Calculated properties

spinel cadmium indate (Fd-3m) by HSE06@PBE => computed band gap 2.26 eV